Computed values

Formula & Space group & Theory & Result \\
\hline
CuS2F & C2221 & r²SCAN+rVV10 & magnitude of e²qQ/h at the S site 19.4 MHz; frequency of the uppermost S NQR line 10.0 MHz; principal component of the electric field gradient at the fluorine site 12.1 ×10²¹ V/m²; asymmetry parameter of the electric field gradient at F 0.20 \\
K2TeF7 & C2/c & r²SCAN & F 2p orbital occupancy per atom 5.6; centroid of the occupied F 2p PDOS (E_VBM = 0) -4.13 eV \\